| Compound | Symmetry | Case | Theory | Result |
|---|---|---|---|---|
| ordered Na₂CuP₀.₅Sb₀.₅ | Amm2, #38 | - | r2SCAN meta-GGA | conduction-band effective mass 0.27 m_0 |
| KCd2InSe4 | I-42m | - | evGW0@r2SCAN | calculated band gap 1.74 eV |
| Pt4AlGe3 | Pm | - | HSE06 hybrid DFT | calculated band gap 0.00 eV |
| scandium tantalate | C2/c, #15 | -3.6% equibiaxial strain in (001), other strain components zero | DFT (PBEsol) | E_strain 38.15 meV per atom; average in-plane normal stress (+ tensile, − compressive) -17.25 GPa |